Simulation summary

r2SCAN+U predicts that CaTiV(PO4)3 (Cc) has an effective mass of holes at 5° to the bc-plane normal of 5.6 m_e, a hole effective mass along [010] of 16 m_e and an effective hole mass along a direction tilted 5° from the c axis of 30 m_e.

r2SCAN gives Cs3PbZn2F9 (cesium lead zinc fluoride) (P-3m1, no. 164) a m* of holes parallel to the (001) plane of 1.2 m_e and a c-axis hole effective mass of 1.3 m_e.

r2SCAN+U gives Ca2CrNbO6 (calcium chromium niobium oxide) (P21/c, no. 14) a hole effective mass along [010] of 2.5 m_e and an a-axis hole effective mass of 2.6 m_e.

r2SCAN+U predicts that MgCr2O2(PO4)2 (P1, no. 1) has an effective hole mass along a direction tilted 4° from the c axis of 0.16 m_e, a hole effective mass along a direction 28° from [111] of 6.5 m_e and a hole effective mass along a direction 4° from [1−10] of 17 m_e.

r2SCAN+U predicts that Gd2FeSbO7 (Imma, no. 74) has an a-axis hole effective mass of 1.6 m_e, a hole effective mass along [010] of 3.0 m_e and a c-axis hole effective mass of 6.6 m_e.

r2SCAN+rVV10 predicts that Ca8AuAs5 (I-4) has a m* of holes parallel to the (001) plane of 1.2 m_e and a c-axis hole effective mass of 1.3 m_e.

r2SCAN gives RaLu2F8 (C2/m) a hole effective mass along a direction 8° from [10−1] of 3.3 m_e, a hole effective mass along [010] of 6.3 m_e and a hole eff. mass (21° from ab-plane normal) of 13 m_e.

r2SCAN+rVV10 gives C15H16AlN3O (P-1, no. 2) an effective mass of holes at 18° to the bc-plane normal of 3.5 m_e, a hole effective mass along a direction 8° from [1−1−1] of 5.5 m_e and a hole effective mass along a direction 13° from [01−1] of 32 m_e.

r2SCAN+rVV10 gives Rb2PdBr4Cl2 (I4/mmm, no. 139) a m* of holes parallel to the (001) plane of 0.72 m_e.

r2SCAN+U predicts that CoFeCrO4 (cobalt iron chromium oxide) (Imma, no. 74) has an a-axis hole effective mass of 1.1 m_e, a hole effective mass along [010] of 6.3 m_e and a c-axis hole effective mass of 21 m_e.

r2SCAN predicts that Dy2GeTaN5 (Cmc21, no. 36) has a c-axis hole effective mass of 0.61 m_e, an a-axis hole effective mass of 0.82 m_e and a hole effective mass along [010] of 1.8 m_e.

r2SCAN+rVV10 gives CsCu2SbCl6 (R-3, no. 148) a m* of holes parallel to the (001) plane of 12 m_e.

r2SCAN+rVV10 gives PtO2 (platinum oxide) (Cmce, no. 64) a hole effective mass along [010] of 3.0 m_e, an a-axis hole effective mass of 3.0 m_e and a c-axis hole effective mass of 45 m_e.

r2SCAN+U predicts that MoO(SO4) (P-1, no. 2) has a m*_h (∥ [011]) of 0.22 m_e and a hole effective mass along a direction 21° from [1−11] of 26 m_e.

r2SCAN+rVV10 gives Cs5AgSb2 (cesium silver antimonide) (R-3m, no. 166) a m* of holes parallel to the (001) plane of 1.1 m_e and a c-axis hole effective mass of 0.93 m_e.

r2SCAN predicts that Ba2O(OH)2 (C2/m, no. 12) has an a-axis hole effective mass of 1.3 m_e, a hole effective mass along [010] of 3.3 m_e and an out-of-plane hole effective mass (⊥ ab) of 5.7 m_e.

r2SCAN+rVV10 gives Pa2TeCl8 (C2/m) a hole effective mass along [010] of 20 m_e and a hole effective mass along a direction 6° from [10−1] of 27 m_e.

r2SCAN+rVV10 predicts that Cd3In2F8 (C2/m) has a hole effective mass along a direction 4° from [10−1] of 1.6 m_e, a hole effective mass along [010] of 2.0 m_e and a hole eff. mass (23° from ab-plane normal) of 2.9 m_e.

r2SCAN+rVV10 predicts that Rb2Pu2ZrTe6 (rubidium plutonium zirconium telluride) (C2/m, no. 12) has an a-axis hole effective mass of 0.27 m_e, a hole effective mass along [010] of 0.71 m_e and an out-of-plane hole effective mass (⊥ ab) of 12 m_e.

r2SCAN+U predicts that Cr(BF4)F (C2/c) has an effective mass of holes at 12° to the bc-plane normal of 15 m_e and a hole effective mass along [010] of 18 m_e.

r2SCAN predicts that V2O3(SO4)2 (P21/c, no. 14) has a c-axis hole effective mass of 4.0 m_e and a hole effective mass along [010] of 17 m_e.

r2SCAN+rVV10 predicts that TlPbTmCl6 (thallium lead thulium chloride) (P-31c, no. 163) has a m* of holes parallel to the (001) plane of 1.1 m_e and a c-axis hole effective mass of 2.6 m_e.

r2SCAN gives Ag2Al2TeS3 (C2, no. 5) a m_h at 6° to [100] of 1.9 m_e, a hole eff. mass (6° from ab-plane normal) of 2.7 m_e and a hole effective mass along [010] of 3.8 m_e.

r2SCAN+rVV10 predicts that C10H6CrO5 (P-1, no. 2) has an effective hole mass along a direction tilted 7° from the c axis of 42 m_e.

r2SCAN+U gives Na2CaWF8 (sodium calcium tungsten fluoride) (Pmmm, no. 47) an a-axis hole effective mass of 3.1 m_e, a hole effective mass along [010] of 11 m_e and a c-axis hole effective mass of 35 m_e.

r2SCAN+U+rVV10 gives Mn(H2SO4)2(HSO4)2 (P21/c, no. 14) an a-axis hole effective mass of 2.0 m_e.

r2SCAN gives Mg4SnS6 (magnesium tin sulfide) (Cc, no. 9) a hole effective mass along [010] of 0.86 m_e, an effective hole mass along a direction tilted 3° from the c axis of 1.5 m_e and an effective mass of holes at 3° to the bc-plane normal of 2.9 m_e.

r2SCAN+U+rVV10 predicts that LiTlMnBr6 (lithium thallium manganese bromide) (P312, no. 149) has a m* of holes parallel to the (001) plane of 1.2 m_e and a c-axis hole effective mass of 1.0 m_e.

r2SCAN+U+rVV10 predicts that MnInCl3 (manganese indium chloride) (C2/m, no. 12) has a hole effective mass along [010] of 1.9 m_e, a m_h at 7° to [100] of 9.4 m_e and a hole eff. mass (7° from ab-plane normal) of 25 m_e.

r2SCAN+rVV10 gives C10H17N7O2 (P-1, no. 2) an effective hole mass along a direction tilted 5° from the c axis of 1.5 m_e, a m_h* (5° from b) of 10 m_e and a hole effective mass perpendicular to the bc plane of 16 m_e.

r2SCAN+U+rVV10 gives (NH4)2V(NH3)Cl5 (Pnma, no. 62) a c-axis hole effective mass of 39 m_e and an a-axis hole effective mass of 49 m_e.

r2SCAN+rVV10 gives Tl4HoTm3S8 (thallium holmium thulium sulfide) (R-3m, no. 166) a m* of holes parallel to the (001) plane of 0.65 m_e and a c-axis hole effective mass of 0.19 m_e.